Calculated properties

1. [Co(C6H18N4)(H2O)2]²⁺ complex in water, octahedral, quartet, ligand bound by 4 amine N; ligand, in any protonation state: triethylenetetramine: ωB97M-V/SMD//B3LYP-D4 with no outer waters intrinsic atomic orbital partial charge on cobalt 1.34 e, intrinsic atomic orbital charge on the triethylenetetramine ligand 0.50 e, average intrinsic atomic orbital (IAO) charge per coordinated water molecule 0.08 e, IAO charge on the most positive H 0.431 e, unpaired spin population on the Co atom 2.75